[r2SCAN, with independent particles] CaNiSn3 in Cmmm: film's extinction coefficient k at 193 nm = 2.17, film's refractive index n at 193 nm = 0.99, thickness for an optical density of 3 at 193 nm = 52 nm
[r2SCAN, with independent particles] molybdenum nitride Mo₄N₃ in Imm2: film's extinction coefficient k at 193 nm = 2.55, film's refractive index n at 193 nm = 2.01
[r2SCAN with the gap of HSE06, with independent particles] RaF2 in Fm-3m: film's extinction coefficient k at 193 nm = 0.00, film's refractive index n at 193 nm = 1.63
[r2SCAN+rVV10, with independent particles] Tb3As2S in Immm: film's extinction coefficient k at 193 nm = 1.96, film's refractive index n at 193 nm = 2.12
[r2SCAN with the gap of HSE06, with independent particles] scandium osmium chloride Sc₄OsCl₄ in C2/c: film's extinction coefficient k at 193 nm = 0.90, film's refractive index n at 193 nm = 1.68
[r2SCAN, with independent particles] iron aluminum silicide Fe₈Al₂Si in R3̄m: film's extinction coefficient k at 193 nm = 1.75, film's refractive index n at 193 nm = 1.84, thickness for an optical density of 3 at 193 nm = 61 nm
[r2SCAN, with independent particles] nickel indium hydride Ni₉In₃H₂ in P3̄m1: film's extinction coefficient k at 193 nm = 1.66, film's refractive index n at 193 nm = 1.91
[r2SCAN+rVV10, with independent particles] La4Bi3Te in I4/mmm: film's extinction coefficient k at 193 nm = 2.18, film's refractive index n at 193 nm = 1.35
[r2SCAN, with independent particles] La-Pt-Cu compound La₂PtCu₃ in Fmmm: film's extinction coefficient k at 193 nm = 1.86, film's refractive index n at 193 nm = 1.15
[r2SCAN, with independent particles] Au-Hg-Ga compound Au₂HgGa₂ in P6₃/mmc: film's extinction coefficient k at 193 nm = 1.47, film's refractive index n at 193 nm = 0.91, thickness for an optical density of 3 at 193 nm = 77 nm
[r2SCAN+U with the gap of HSE06, with independent particles] MnAsO₄·H₂O in C2/c: film's extinction coefficient k at 193 nm = 0.32, film's refractive index n at 193 nm = 2.06
[r2SCAN, with independent particles] plutonium iridium boride PuIr₃B₂ in P6/mmm: film's extinction coefficient k at 193 nm = 1.97, film's refractive index n at 193 nm = 2.19, thickness for an optical density of 3 at 193 nm = 53 nm
[r2SCAN, with independent particles] MgZrAg in P4/nmm: film's extinction coefficient k at 193 nm = 1.83, film's refractive index n at 193 nm = 1.09, thickness for an optical density of 3 at 193 nm = 61 nm
[r2SCAN+rVV10 with the gap of HSE06, with independent particles] strontium copper nitride SrCuN in Pnma: film's extinction coefficient k at 193 nm = 1.27, film's refractive index n at 193 nm = 1.51
[r2SCAN, with independent particles] scandium magnesium nitride Sc₃MgN in Pm3̄m: film's extinction coefficient k at 193 nm = 1.69, film's refractive index n at 193 nm = 1.13, thickness for an optical density of 3 at 193 nm = 66 nm
[r2SCAN+rVV10 with the gap of HSE06, with independent particles] chalcopyrite cadmium silicon arsenide: film's extinction coefficient k at 193 nm = 2.56, film's refractive index n at 193 nm = 1.67